amorphous InGaZnO4 with a low mass density of 5.53 g cm⁻³, O atom (bonded to 2 Ga and 1 Zn; 2.81 Å from the defect) at interstitial H (charge -1; as a hydroxyl; nearest metals Ga at 2.3 Å, Zn at 2.4 Å, Zn at 2.7 Å, Ga at 2.8 Å and In at 2.9 Å) / LAK on r2SCAN geometries (remark: such values missed their lab check; a learned potential made the glass; metals trap two of the electrons, and in HSE06 such forms are almost never as stable as charge +1) / ¹⁷O quadrupolar coupling constant C_Q 4.86 MHz